Computed values

Crystal; Symmetry; System; Method; Result
CaMgMn2Ge2; No. 99; -; r²SCAN; "density 4.52 g/cm3; E_compound − E_competing phases 18 meV atom⁻¹; cohesion energy 3.45 eV per atom; electronic DOS g(EF) 0.17 per eV per atom"
CaNiSnN2; P21/m; -; r²SCAN; "density 6.43 g/cm3; E_compound − E_competing phases 81 meV atom⁻¹; cohesion energy 4.35 eV per atom; electronic DOS g(EF) 0.24 per eV per atom"
Au7P6; No. 72; spin-unpolarized; r2SCAN+rVV10; "density 10.42 g/cm3; cohesion energy 3.82 eV per atom; electronic DOS g(EF) 0.288 per eV per atom"
Sc2InN3; No. 129; -; r²SCAN; "density 4.43 g/cm3; E_compound − E_competing phases 61 meV atom⁻¹; cohesion energy 5.56 eV per atom; electronic DOS g(EF) 0.10 per eV per atom"